Compound & Symmetry & Functional & Remark & Result \\
\hline
P2 Sr3 & P$\bar{3}$m1 & r2SCAN+rVV10 & - & electron effective mass m* 0.51 m₀ \\
RbNaMnS3 & P-1 & r2SCAN+rVV10 & - & E$_{form}$ -1.1 eV atom⁻¹ \\
C1 La1 N1 Rh1 & P4/nmm & r2SCAN meta-GGA & - & Im ε$_{inter}$ at ħω = 3 eV 13; Im ε$_{inter}$ at ħω = 5 eV 7.9 \\
Sb3 Se8 Tl3 V1 & R$\bar{3}$m & r2SCAN+rVV10 & - & g(E$_F$) 0.21 per eV per atom \\
Cu1 Ga3 Sc3 & C2/m & r2SCAN meta-GGA & - & occupation n_4p per Ga atom 2.7; mean energy of the filled gallium 4p states measured from the Fermi level -2.32 eV \\
Al1 Ga1 La1 Zn2 & Imm2 & r2SCAN meta-GGA & metallic, and in good metals electrons carry most of the heat & electronic thermal conductivity κ$_e$ at 300 K estimated using the Wiedemann-Franz law 40 W/mK; Pugh's ratio B/G 1.51; longitudinal wave velocity 4.93 km s⁻¹; transverse sound velocity 2.93 km s⁻¹; mean sound velocity v$_m$ 3.24 km s⁻¹; Debye temp. 358 K; amorphous limit of the lattice thermal conductivity 0.82 W/mK \\
BiCu2O2(AsO4) & Pnma & HSE06 hybrid DFT & - & theoretical band gap 3.6 eV \\
Bi1 S2 Sc1 & R$\bar{3}$m & r2SCAN meta-GGA & - & mean Bader charge on bismuth atoms 0.52 e; mean Bader charge on scandium atoms 1.87 e; mean Bader charge on sulfur atoms -1.19 e \\